Computed values

With TPSS, we obtain for Mg2AsP7 [P1] a calculated Eg of 0.51 eV.
With SevenNet-0 (machine-learned potential), we obtain for LaDyCu2Si2 [P-3m1] a lowest optical-branch frequency at the BZ center (negative for an imaginary mode) of 71.75 cm⁻¹.
Calculations on HfTiMoCo [P4mm] with DFT-PBEsol (remark: without LO-TO splitting) yield a top zone-centre optical mode of 266 cm⁻¹.
Calculations on Na4SrCS [P-6m2] with DFT-r2SCAN yield an enthalpy of formation of -0.02 eV atom⁻¹.
With DFT-r2SCAN, we obtain for Nb4W2Ta3 [P-3m1] (on the lattice of Nb4W2Mo3) a mean nearest-neighbour distance of 2.777 angstrom.
Calculations on RuCeSbO [P4/nmm, No. 129] (lattice fixed to that of CeRuAsO) with DFT-r2SCAN yield a density of states N(E) averaged over approximately EF ± 0.2 eV of 0.687 states/eV per atom, a spin polarisation in the vicinity of the Fermi level of 51.16 %, a G_VRH of 58.61 GPa, an aggregate Young's modulus Y (VRH) of 152.7 GPa, an elastic stiffness coefficient c11 of 231.1 GPa and an elastic stiffness coefficient c12 of 132.8 GPa.
With DFT-r2SCAN, we obtain for double perovskite WCa₃O₆ (+1.5% biaxial strain parallel to (100)) a me* of 1.18 mₑ.
Calculations on Rh₄Ti₄As₃P [Pm, No. 6] with HISS yield a calculated Eg of 0.00 eV.
Calculations on CSe2 [Cmce] (at 4 GPa) with r2SCAN+D3(BJ) yield a calculated lowest direct band-gap energy E_dir of 1.534 eV.
Calculations on Pb3SnSe3Te [Amm2] (-3% biaxial strain in the (001) plane) with DFT-r2SCAN yield a reflectance at 589 nm of 57.65 %, a refractive index at a wavelength of 589 nm of 5.886, an optical extinction coefficient at a wavelength of 589 nm of 2.859, a refractive index at a wavelength of 193 nm of 0.942 and an optical extinction coefficient at a wavelength of 193 nm of 1.446.
With MACE-MPA-0 (machine-learned potential), we obtain for Zn₂CoY₃ [P4/mmm, No. 123] an elastic stiffness coefficient c44 of 33.82 GPa, a Poisson's ratio (Voigt–Reuss–Hill average) of 0.283, an isotropic aggregate VP of 4.407 km s⁻¹, a S-wave velocity of the polycrystalline material of 2.425 km s⁻¹ and a Debye temperature from elastic constants of 289.3 K.
With MACE-MPA-0 (machine-learned potential), we obtain for Rh5Co [P4/mmm] a B0 of 266 GPa.